DFT results

At the DD-RSH-CAM level, a gallium interstitial (Ga_i) in hexagonal gallium mononitride (remark: further charges may be stable) shows a ZPL (h⁺ capture at q = +2) of 2.53 eV, a relaxation energy E_rel (hole capture, initial charge +2) of 0.72 eV, a mean phonon energy ħω for hole capture at q = +2 of 70 meV, a Huang–Rhys factor S (lower bound, hole capture, q = +2) of 10.3, a classical barrier height Eb for nonradiative h⁺ capture at q = +2 of 1.13 eV and an emission maximum assuming radiative hole capture by a center of charge +2 of 1.81 eV.
At the r²SCAN level, a substitutionally disordered alloy of Sr(Ru0.75As0.25)2O6 (P-31m) shows an average sphere-integrated spin moment magnitude per Ru atom of 1.44 μ_B.
According to r²SCAN with HSE06 band edges, a vacancy on the fluorine sublattice (V_F) in lanthanum fluoroselenide (P6_3/mmc) has a donor level (+1/0) above Ev of 2.52 eV and a donor level (+1/0) below Ec of 0.10 eV.
According to r²SCAN with HSE06 band edges, a silicon-on-germanium antisite defect (Si_Ge) in BaGeSi3O9 (P-6c2) has a N_unpaired (q = +1) of 1 and a N_unpaired (q = 0) of 0.00.